| Formula | Symmetry | Case | Method | Average DOS within approximately ±0.4 eV of the Fermi level [states/eV per atom] | Spin polarization near the Fermi level [%] | net spin magnetic moment per cell [μ_B] | Largest local magnetic moment (spin contribution) [μ_B] |
|---|---|---|---|---|---|---|---|
| TiV3O8 | Cmmm | N substituting for O (site 1 of 3), 1 in 16 | DFT-r2SCAN | 0.257 | 98.32 | 5 | 1.067 |